| Formula | Space group | Theory | Refractive index in PBEsol | Birefringence in PBEsol |
|---|---|---|---|---|
| KFeO$_{2}$ | Pna2$_{1}$, orthorhombic | PBEsol, on the structure from r2SCAN+U, of the electrons alone | 2.507 | 0.011 |